r²SCAN gives SrLaZnRuO$_{6}$ in No. 4 an enthalpy of formation of -2.39 eV per atom. r2SCANh predicts that HgSc₂O₄ in C2/m has an enthalpy of formation of -2.80 eV per atom. r²SCAN predicts that Ba2ZnS3 in Pnma has an enthalpy of formation of -1.96 eV per atom. r²SCAN gives the Mn-Co-Ga compound MnCo$_{3}$Ga$_{4}$ in No. 8 an enthalpy of formation of -0.12 eV per atom. r2SCAN+rVV10 gives the Ba-Au-Bi compound Ba$_{2}$AuBi in No. 225 an enthalpy of formation of -1.03 eV per atom. r2SCAN+rVV10 predicts that Sb$_{4}$S$_{5}$ in No. 4 has an enthalpy of formation of -0.19 eV per atom. r2SCAN+rVV10 gives scandium silver oxide (Sc$_{3}$AgO) in No. 140 an enthalpy of formation of -1.50 eV per atom. r²SCAN gives the Li-Mg-In compound LiMgIn in No. 194 an enthalpy of formation of -0.25 eV per atom. r2SCAN+rVV10 predicts that Cs$_{12}$S$_{3}$I$_{5}$ in No. 189 has an enthalpy of formation of -1.41 eV per atom. HSE06 predicts that bismuth cobalt oxide (BiCo$_{2}$O$_{6}$) in No. 136 has an enthalpy of formation of -0.80 eV per atom. When FeSi2 (Cmce) is measured, the formation enthalpy is -18.6 kcal/mol (298 K). r²SCAN gives gamma-iron disilicide an enthalpy of formation of -0.08 eV per atom. r2SCAN+rVV10 predicts that CuGa5Te8 in P-42m has an enthalpy of formation of -0.36 eV per atom. r²SCAN gives NaEu2S3 in Immm an enthalpy of formation of -2.12 eV per atom. r²SCAN predicts that rhodium tin silicide (Rh$_{2}$SnSi) in No. 59 has an enthalpy of formation of -0.70 eV per atom. r²SCAN gives Sc2Ni3Be in P63/mmc an enthalpy of formation of -0.48 eV per atom. r2SCAN+rVV10 predicts that Sc3GaC in Pm-3m has an enthalpy of formation of -0.80 eV per atom. r²SCAN gives KAlMo2O8 in P-3m1 an enthalpy of formation of -2.44 eV per atom. r²SCAN predicts that the Ti-Mo-Pb compound Ti$_{2}$MoPb in No. 225 has an enthalpy of formation of -0.02 eV per atom. As measured, CuBr2 (C2/m) has a formation enthalpy of -141.8 kJ/mol (298.15 K). r2SCAN+rVV10 gives CuBr2 in C2/m an enthalpy of formation of -0.42 eV per atom. r2SCAN+rVV10 gives indium aluminum nitride (InAlN$_{2}$) in No. 26 an enthalpy of formation of -0.88 eV per atom. r²SCAN gives the Mg-Zr compound Mg$_{3}$Zr$_{5}$ in No. 25 an enthalpy of formation of 0.04 eV per atom. r2SCAN+rVV10 predicts that indium bismuth telluride (InBi$_{2}$Te) in No. 123 has an enthalpy of formation of -0.13 eV per atom. vdW-DF3-opt2 gives barium osmium boride (BaOsB) in No. 59 an enthalpy of formation of -0.12 eV per atom. r²SCAN predicts that pseudocubic Si$_{3}$P$_{4}$ in No. 215 has an enthalpy of formation of -0.14 eV per atom. r²SCAN predicts that potassium palladium selenide (KPd$_{2}$Se$_{3}$) in No. 166 has an enthalpy of formation of -0.70 eV per atom. r²SCAN gives SmCuSb2 in P4/nmm an enthalpy of formation of -0.76 eV per atom. r2SCAN+rVV10 predicts that lithium vanadium chloride (LiVCl$_{4}$) in No. 13 has an enthalpy of formation of -1.84 eV per atom. r²SCAN gives indium aluminum telluride (InAlTe$_{3}$) in No. 9 an enthalpy of formation of -0.51 eV per atom. r²SCAN predicts that Zr$_{8}$C$_{4}$N in No. 166 has an enthalpy of formation of -0.99 eV per atom. r²SCAN gives Al5Si in Cmmm an enthalpy of formation of 0.10 eV per atom. r2SCAN+rVV10 gives barium copper thorium sulfide (Ba$_{2}$Cu$_{2}$ThS$_{5}$) in No. 12 an enthalpy of formation of -1.83 eV per atom. r2SCAN+rVV10 gives tin telluride (Sn$_{5}$Te$_{6}$) in No. 12 an enthalpy of formation of -0.25 eV per atom.